Calculated properties

Within HSE, interstitial Rh in zinc-blende GaAs (F-43m) (net spin 2 μB at charge +1 and 1 μB at charge 0) is found to have a mass-weighted displacement ΔQ between charge states +1 and 0 of 3.94 amu^½ Å and a max. atomic displacement, +1/0 of 0.21 Å.
Ga vacancy near the pseudomorphic In0.5Ga0.5As/InP(001) interface (5.2 Å into the In0.5Ga0.5As from interface 1, at a site bonded to 4 As) was studied in HSE (remark: one site in one model; one charge is only metastable; the defect moves or rebonds away from this site; a broken-symmetry spin state; this method missed its lab check; includes rebonding), where its mass-weighted displacement ΔQ between charge states 0 and -1 equals 21.3 amu^½ Å.
Ti on Ga's site next to a vacancy of O in β-Ga2O3 (C2/m) (on the Ga site with 6 O neighbours at a mean 2.00 Å and the O site with 3 Ga neighbours at a mean 1.87 Å, net spin 0 μB at charge +1 and 1 μB at charge 0) was studied in HISS (remark: the pair isn't bound at some charges), where its mass-weighted displacement ΔQ between charge states +1 and 0 equals 2.18 amu^½ Å and its max. atomic displacement, +1/0 equals 0.15 Å.
Ti on Si's site next to interstitial H in beta-Si3N4 (P63/m) (net spin 1 μB at charge -2 and 0 μB at charge -3, in a metastable form at charge -2) was studied in HSE (remark: the pair isn't bound at some charges), where its mass-weighted displacement ΔQ between charge states -2 and -3 equals 2.21 amu^½ Å and its max. atomic displacement, -2/-3 equals 0.19 Å.
interstitial-type H defect near the boundary of non-crystalline HfO2 on non-crystalline In2O3 (2.1 Å into the amorphous HfO2 from interface 1, bonded to 1 O at charge +1, bonded to 2 Hf + 1 In at charge -1) was studied in HSE (remark: one site in one model; one charge is only metastable; not converged with the cell's size; its depth differs with its charge; this method missed its lab check; includes rebonding), where its mass-weighted displacement ΔQ between charge states +1 and -1 equals 21.3 amu^½ Å.
A defect pair of an yttrium-on-aluminum substitution and an oxygen monovacancy in alpha-Al2O3 (net spin 0 μB at charge +2 and 1 μB at charge +1, in a metastable form at charge +2) was studied in r²SCAN, where its mass-weighted displacement ΔQ between charge states +2 and +1 equals 1.64 amu^½ Å and its max. atomic displacement, +2/+1 equals 0.18 Å.
A strontium-on-hafnium substitution in ordered Hf0.5Zr0.5O2 (Pc) (net spin 2 μB at charge +2 and 1 μB at charge +1) was studied in r²SCAN (remark: the same atoms are lower as another defect), where its mass-weighted displacement ΔQ between charge states +2 and +1 equals 3.14 amu^½ Å and its max. atomic displacement, +2/+1 equals 0.28 Å.
A defect pair of germanium at a substitutional site and nitrogen at a substitutional site in c-Si (net spin 0 μB at charge +1 and 1 μB at charge 0) was studied in r²SCAN, where its mass-weighted displacement ΔQ between charge states +1 and 0 equals 3.67 amu^½ Å and its max. atomic displacement, +1/0 equals 0.44 Å.